Crystal, Symmetry, Case, Functional, Remark, Result, experiment
MgTaRh2, P4/mmm, -, PBEsol+SOC, doubtful: it relaxed to a cell whose proportions differ from the given one's by over 8%, lowest zone-center optical phonon frequency (negative if imaginary) 126.8 1/cm, -
Sc2Rh4ZnGe, R-3m, -, GGA-PBEsol, -, lowest zone-center optical phonon frequency (negative if imaginary) 114.6 1/cm, -
KCuH3, I4/mmm, -, GGA-PBEsol, -, lowest zone-center optical phonon frequency (negative if imaginary) 78.42 1/cm, -
SrScAgTe3, Cmcm, -, GGA-PBEsol, -, lowest zone-center optical phonon frequency (negative if imaginary) 37.22 1/cm, -
Ca2RhPt3, R-3m, -, MACE-MPA-0 (machine-learned potential), -, lowest zone-center optical phonon frequency (negative if imaginary) 74.67 1/cm, -
NpBr3, P63/m, +2.4% biaxial strain in the (0001) plane, GGA-PBEsol, "doubtful: the run may have ended in a false, metastable or unconverged electronic or spin state", lowest zone-center optical phonon frequency (negative if imaginary) -224.1 1/cm, -
Au2MnF6, C2/m, -, GGA-PBEsol, -, lowest zone-center optical phonon frequency (negative if imaginary) 15.28 1/cm, -
Ta2Cd, I4/mmm, -, HSE, -, lowest zone-center optical phonon frequency (negative if imaginary) 140.9 1/cm, -
LiGaS2, I-42d, -, GGA-PBEsol, -, lowest zone-center optical phonon frequency (negative if imaginary) 111.4 1/cm, -
MnFe4Co15, P4/mmm, -, MEAM (force field), -, lowest zone-center optical phonon frequency (negative if imaginary) 65.05 1/cm, -
Cs2UO2Cl4, C2/m, +0.75% biaxial strain in the (001) plane, GGA-PBEsol, -, lowest zone-center optical phonon frequency (negative if imaginary) 32.05 1/cm; ⟨ε∞⟩ 2.970; long-wavelength index of refraction (isotropic average) 1.723, "unstrained Cs2UO2Cl4 (C2/m): refractive index = 1.614 (at 589 nm, least principal value)"
Y2ScGaN4, C2/m, -, GGA-PBEsol, -, lowest zone-center optical phonon frequency (negative if imaginary) -42.91 1/cm; ⟨ε∞⟩ 10.19; long-wavelength index of refraction (isotropic average) 3.193, -
HfTiNi2Si2, Amm2, -, SevenNet-l3i5 (machine-learned potential), doubtful: it relaxed to a cell whose proportions differ from the given one's by over 8%, lowest zone-center optical phonon frequency (negative if imaginary) 81.10 1/cm, -
BaSr3S4, P4/mmm, -, AM05, -, lowest zone-center optical phonon frequency (negative if imaginary) 51.69 1/cm, -
Re3P, I-4, -, r²SCAN, -, lowest zone-center optical phonon frequency (negative if imaginary) 35.41 1/cm, -
Cu5GaAl4, P4/mmm, -, GGA-PBEsol, -, lowest zone-center optical phonon frequency (negative if imaginary) 76.59 1/cm, -
MgCd3S2Se2, R-3m, -, SevenNet-l3i5 (machine-learned potential), -, lowest zone-center optical phonon frequency (negative if imaginary) 44.67 1/cm, -
CsSrH3, Pm-3m, -1% uniaxial strain along [001], GGA-PBEsol, -, lowest zone-center optical phonon frequency (negative if imaginary) 64.95 1/cm; ⟨ε∞⟩ 3.464; long-wavelength index of refraction (isotropic average) 1.861; refractive index difference ne − no -0.002, -
Ba2LiAg3Sn4, P-4m2, -, PET-OMat-S (machine-learned potential), -, lowest zone-center optical phonon frequency (negative if imaginary) 33.65 1/cm, -
Nb3Ir4Ge4, Immm, -, SevenNet-l3i5 (machine-learned potential), -, lowest zone-center optical phonon frequency (negative if imaginary) -43.07 1/cm, -
LaSc2ZnN, P4/mmm, -, MACE-MPA-0 (machine-learned potential), -, lowest zone-center optical phonon frequency (negative if imaginary) 50.26 1/cm, -
Co8NiAg, P3m1, -, EAM (force field), -, lowest zone-center optical phonon frequency (negative if imaginary) 38.01 1/cm, -
Sc6ZnTe2, P-62m, -, PET-OMat-S (machine-learned potential), -, lowest zone-center optical phonon frequency (negative if imaginary) 81.45 1/cm, -
BaMn4InO7, F-43m, -, MACE-MPA-0 (machine-learned potential), -, lowest zone-center optical phonon frequency (negative if imaginary) -97.84 1/cm, -